Calculated properties

compound	symmetry	method	DOS at the Fermi level (SOC included) [per eV per atom]
tetragonal Ca2PtAu3Ga4 intermetallic	P-4m2, no. 115	r²SCAN	0.39
orthorhombic PrYbS3 (praseodymium ytterbium sulfide)	Cmcm, no. 63	r²SCAN	0.23